Computed values

DFT-r2SCAN predicts that a (100)-oriented film of In5 Nb2 (about 10 Å thick, with Ga for the outermost In) has a work function φ of 4.13 eV.
DFT-HSE06 gives a (11-20) film of LaAg2Zn (about 11 Å thick (on the ordered crystal's own axes), with Au for the outermost Ag) a work function φ of 3.56 eV.
DFT-PBEsol gives the neutral Va_V defect in a sheet of VSe2 (vanadium diselenide) (36-atom cell) a work function φ of 5.05 eV.
vdW-DF-cx gives a (010)-oriented orthorhombic nickel germanide surface (3.4 Å film) a work function φ of 4.73 eV.
DFT-HSE06 gives a (100)-oriented tetragonal Ta1 Ti8 surface in I4/mmm (8.7 Å film) a work function φ of 3.23 eV.
vdW-DF2 predicts that a (110)-oriented tetragonal Ag1 Ga5 Mg4 surface in P4/mmm (6.3 Å film) has a work function φ of 4.17 eV.
v2-sregTM predicts that a (110)-oriented tetragonal ordered Hf0.5Zr0.5Ag surface in P4mm (4.8 Å film) has a work function φ of 4.15 eV.
DFT-HSE06 predicts that the (110) surface of Hf2MoRu in P4/mmm (9.1 Å film) has a work function φ of 4.30 eV.